Compound & Symmetry & Theory & Remark & Formation energy from the elements [eV atom⁻¹] \\
\hline
KTaI6 & C2/m & DFT-LDA & doubtful: it includes the strain energy of another functional's geometry & -1.1 \\
Zn6SSeTe4 & P3m1 & MS0 & doubtful: it includes the strain energy of another functional's geometry & -0.5 \\
ScPt2Cd & Fm-3m & revTPSS & - & -0.8 \\
Au5Cu4Bi & P3m1 & r2SCAN+SOC & doubtful: it includes the strain energy of another functional's geometry & 0.1 \\
NiIr2Si2 & P-3m1 & PET-OMat-S (machine-learned potential) & - & -0.6 \\
Mg2La2Sb2C & I4/mmm & MACE-MPA-0 (machine-learned potential) & - & -0.7 \\
MgHgPb2As4 & I-4 & r2SCAN meta-GGA & - & -0.1 \\
Ga2In2P3As & Cc & DFT (PBEsol) & - & -0.3 \\